First-principles data

DyNiGe2 (Immm, orthorhombic) was studied in r²SCAN, where its Im ε_inter at ħω = 0.5 eV equals 45, its Im ε_inter at ħω = 0.75 eV equals 23, its Im ε_inter at ħω = 1 eV equals 22, its Im ε_inter at ħω = 1.25 eV equals 24, its Im ε_inter at ħω = 1.5 eV equals 23 and its Im ε_inter at ħω = 2 eV equals 19.
V2InC (R-3m, rhombohedral) was studied in r²SCAN, where its Im ε_inter at ħω = 0.5 eV equals 66, its Im ε_inter at ħω = 0.75 eV equals 37, its Im ε_inter at ħω = 1 eV equals 32, its Im ε_inter at ħω = 1.25 eV equals 24, its Im ε_inter at ħω = 1.5 eV equals 22 and its Im ε_inter at ħω = 2 eV equals 24.
Within r²SCAN, Mg14SnSb (P-6m2, hexagonal) is found to have an Im ε_inter at ħω = 3 eV of 5.8 and an Im ε_inter at ħω = 5 eV of 1.1.
Within r²SCAN, Ti6CrRh5 (Cmmm, orthorhombic) is found to have an Im ε_inter at ħω = 0.5 eV of 53, an Im ε_inter at ħω = 0.75 eV of 30, an Im ε_inter at ħω = 1 eV of 27, an Im ε_inter at ħω = 1.25 eV of 30, an Im ε_inter at ħω = 1.5 eV of 31 and an Im ε_inter at ħω = 2 eV of 29.
V4ReRu (P4/mmm) was studied in r²SCAN, where its Im ε_inter at ħω = 0.5 eV equals 54, its Im ε_inter at ħω = 0.75 eV equals 34, its Im ε_inter at ħω = 1 eV equals 40, its Im ε_inter at ħω = 1.25 eV equals 36, its Im ε_inter at ħω = 1.5 eV equals 32 and its Im ε_inter at ħω = 2 eV equals 33.
Within r²SCAN, Sc6GaP2S3 (C2/m, monoclinic) is found to have an Im ε_inter at ħω = 3 eV of 7.1 and an Im ε_inter at ħω = 5 eV of 7.1.
Within r²SCAN, Sr2PdPt2 (Immm) is found to have an Im ε_inter at ħω = 0.5 eV of 50, an Im ε_inter at ħω = 0.75 eV of 28, an Im ε_inter at ħω = 1 eV of 25, an Im ε_inter at ħω = 1.25 eV of 16, an Im ε_inter at ħω = 1.5 eV of 13 and an Im ε_inter at ħω = 2 eV of 9.1.
Ba3MgZn (Cmcm, orthorhombic) was studied in r²SCAN, where its Im ε_inter at ħω = 0.5 eV equals 42, its Im ε_inter at ħω = 0.75 eV equals 36, its Im ε_inter at ħω = 1 eV equals 26, its Im ε_inter at ħω = 1.25 eV equals 17, its Im ε_inter at ħω = 1.5 eV equals 14 and its Im ε_inter at ħω = 2 eV equals 9.3.